With DFT-r2SCAN, we obtain for Ca2Pt3GaSi4 [P-4m2] an interband ε2 (3 eV) of 9.3 and an interband ε2 (5 eV) of 7.8. With DFT-r2SCAN, we obtain for trigonal ZnPt2SrSi2 [P-3m1] an interband ε2 (0.5 eV) of 39, an interband ε2 (0.75 eV) of 19, an interband ε2 (1 eV) of 15, an interband ε2 (1.25 eV) of 11, an interband ε2 (1.5 eV) of 9.6 and an interband ε2 (2 eV) of 9.1. With DFT-r2SCAN, we obtain for MoCr2MnAl2 [P4mm] an interband ε2 (0.5 eV) of 33, an interband ε2 (0.75 eV) of 29, an interband ε2 (1 eV) of 21, an interband ε2 (1.25 eV) of 22, an interband ε2 (1.5 eV) of 22 and an interband ε2 (2 eV) of 25. Calculations on LaPd8In2 [C2/m] with DFT-r2SCAN yield an interband ε2 (0.5 eV) of 79, an interband ε2 (0.75 eV) of 51, an interband ε2 (1 eV) of 36, an interband ε2 (1.25 eV) of 27, an interband ε2 (1.5 eV) of 21 and an interband ε2 (2 eV) of 18. With DFT-r2SCAN, we obtain for hexagonal AuTa4C2P [P-6m2] an interband ε2 (3 eV) of 14 and an interband ε2 (5 eV) of 11. With DFT-r2SCAN, we obtain for orthorhombic Al2ZnPt5 [Cmmm] an interband ε2 (0.5 eV) of 18, an interband ε2 (0.75 eV) of 22, an interband ε2 (1 eV) of 38, an interband ε2 (1.25 eV) of 41, an interband ε2 (1.5 eV) of 38 and an interband ε2 (2 eV) of 25. With DFT-r2SCAN, we obtain for orthorhombic Pd4Sc3Si4 [Immm] an interband ε2 (0.5 eV) of 28, an interband ε2 (0.75 eV) of 19, an interband ε2 (1 eV) of 12, an interband ε2 (1.25 eV) of 21, an interband ε2 (1.5 eV) of 25 and an interband ε2 (2 eV) of 20. Calculations on triclinic Sn2Ga2Ag5 [P-1] with DFT-r2SCAN yield an interband ε2 (3 eV) of 11 and an interband ε2 (5 eV) of 3.5. Calculations on monoclinic Cr3Mo2C2 [C2/m] with DFT-r2SCAN yield an interband ε2 (0.5 eV) of 100, an interband ε2 (0.75 eV) of 71, an interband ε2 (1 eV) of 52, an interband ε2 (1.25 eV) of 43, an interband ε2 (1.5 eV) of 39 and an interband ε2 (2 eV) of 33. Calculations on cubic Ga3Zr [Pm-3m] with DFT-r2SCAN yield an interband ε2 (0.5 eV) of 51, an interband ε2 (0.75 eV) of 35, an interband ε2 (1 eV) of 36, an interband ε2 (1.25 eV) of 32, an interband ε2 (1.5 eV) of 21 and an interband ε2 (2 eV) of 16. With DFT-r2SCAN, we obtain for rhombohedral BiAuPd4Mg2 [R-3m] an interband ε2 (0.5 eV) of 78, an interband ε2 (0.75 eV) of 43, an interband ε2 (1 eV) of 28, an interband ε2 (1.25 eV) of 22, an interband ε2 (1.5 eV) of 17 and an interband ε2 (2 eV) of 13. Calculations on orthorhombic W14VTa [Cmmm] with DFT-r2SCAN yield an interband ε2 (0.5 eV) of 23, an interband ε2 (0.75 eV) of 24, an interband ε2 (1 eV) of 30, an interband ε2 (1.25 eV) of 32, an interband ε2 (1.5 eV) of 30 and an interband ε2 (2 eV) of 24.